{"compound": "alpha-quartz silica", "space_group": "P3₂21", "system": "-1.2% (0001) biaxial strain", "method": "DFT-PBE", "lattice parameter a [angstrom]": 4.969, "cell length c [angstrom]": 5.529, "crystal density [g/cm³]": 2.532, "nearest-neighbor distance averaged over all atoms [angstrom]": 1.625, "shortest Si–X distance (X in the first shell) [angstrom]": 1.625, "d_max from Si to its first coordination shell [angstrom]": 1.629, "expt.": "unstrained SiO2 (quartz, P3121): a = 4.913, c = 5.405 Å (298 K); unstrained SiO2 (β-quartz (low-temperature form, trigonal), P3121): density 2.65 g/cm³ (293 K)"}
{"compound": "CdHgSSe", "space_group": "P3m1", "method": "PET-OMAD-S (machine-learned potential)", "bulk modulus B [GPa]": 54}